[rev-vdW-DF2] N₂H₄* → 2 NH₂* on O-precovered Ru(0001) (5.9 O/nm²), 1.02 nm² cell (remark: this method missed its lab check on clean surfaces' barriers; any barrier to entering the layer is left out): saddle-point energy with respect to the gaseous reactant = -1.46 eV
[rev-vdW-DF2] CH₃CH₂OH(ads) → CH₃CHOH(ads) + H(ads) on Mo(110) at an I precoverage of 5.3 nm⁻², 1.12 nm² cell (remark: this method missed its lab check on clean surfaces' barriers; the barrier may be too high, as the path starts above the reactants' lowest state): saddle-point energy with respect to the gaseous reactant = 0.31 eV, change in transition-state energy from the clean surface, with both energies relative to the gas = 0.57 eV